Computed values

KSn2VBr8 in P-1 | r2SCAN+U+rVV10 | E(VB) − E(VB−1) in the spin channel of the valence-band maximum: 0.02 eV
Pd2PtTe2 in Ibam | r2SCAN | DOS at the Fermi level (SOC included): 0.67 per eV per atom
MnRhPtGa in Pmmm | r2SCAN | average Bader volume per Mn atom: 9.9 Å3 | average Bader volume per Rh atom: 16.6 Å3 | average Bader volume per Pt atom: 19.1 Å3 | average Bader volume per Ga atom: 11.3 Å3
PdRuF6 in R-3 | r2SCAN | Pugh's ratio B/G: 1.74 | longitudinal sound velocity v_L: 3.60 km/s | shear wave velocity: 2.05 km/s | mean acoustic wave velocity: 2.28 km/s | Debye temperature T_D: 288 K | amorphous limit of the lattice thermal conductivity: 0.77 W/mK